Calculated properties

rev-vdW-DF2 run on CH3OH adsorbed on F-precovered Ir(111) with 13.6 F atoms per nm², 1.03 nm² cell finished: d_min(O–Ir), adsorbate O to surface Ir = 2.05 Å, longest C–H bond in the adsorbed species = 1.10 Å, carbon–oxygen bond length in the adsorbate = 1.46 Å, oxygen–hydrogen bond length in the adsorbate = 1.01 Å